First-principles data

formula, system, theory, remark, result
β-phase Ga2O3 (C2/m) at a doping level of 1.6×10²¹ cm⁻³ (Sn substituting for 4.17% of the Ga atoms), "neutral dopant in a periodic supercell, site coordinated by 6 O, undoped r2SCAN lattice parameters, C_s site symmetry, without SOC", LAK on r²SCAN geometries, the same calculation in HSE06 missed its lab check, "computed energy gap change of the dopant-free host with an equal number of excess electrons in a homogeneous neutralizing background -0.009 eV; optical band gap widening (undoped host, same electron concentration, jellium background) 1.345 eV; Drude effective mass of the pure host with as many conduction electrons on a homogeneous positive background 0.482 m₀; unscreened plasma energy E_p of the undoped host with an equal conduction-electron density on a uniform positive background 2.13 eV"
heavily hafnium-doped In2O3 (Ia-3) with 6.25% indium-site substitution (1.9×10²¹ cm⁻³), "r2SCAN cell dimensions of the dopant-free crystal, periodic neutral dopants on 6-coordinate sites with O ligands, local point group 2, spin-orbit effects excluded", DFT-r2SCAN, "the same calculation in HSE06 missed its lab check; another form is close in energy, and other methods may prefer it", "computed energy gap change of the dopant-free host with an equal number of excess electrons in a homogeneous neutralizing background -0.041 eV; optical band gap widening (undoped host, same electron concentration, jellium background) 1.685 eV; Drude effective mass of the pure host with as many conduction electrons on a homogeneous positive background 0.462 m₀; unscreened plasma energy E_p of the undoped host with an equal conduction-electron density on a uniform positive background 2.39 eV"
heavily tungsten-doped In2O3 (Ia-3) with 6.25% indium-site substitution (1.9×10²¹ cm⁻³), "r2SCAN cell dimensions of the dopant-free crystal, periodic neutral dopants on 6-coordinate sites with O ligands, local point group 2, spin-orbit effects excluded", DFT-r2SCAN, "the same calculation in HSE06 missed its lab check; another form is close in energy, and other methods may prefer it", "computed energy gap change of the dopant-free host with an equal number of excess electrons in a homogeneous neutralizing background -0.041 eV; optical band gap widening (undoped host, same electron concentration, jellium background) 1.685 eV; Drude effective mass of the pure host with as many conduction electrons on a homogeneous positive background 0.462 m₀; unscreened plasma energy E_p of the undoped host with an equal conduction-electron density on a uniform positive background 2.39 eV"
"Sn-doped InAs (F-43m, 5.6×10²⁰ cm⁻³, 3.12% of In sites substituted)", "ordered neutral dopants, r2SCAN+rVV10 lattice parameters of the pristine host, spin-orbit coupling neglected", LAK on r²SCAN geometries, the same calculation in HSE06 missed its lab check, computed energy gap change of the dopant-free host with an equal number of excess electrons in a homogeneous neutralizing background -0.007 eV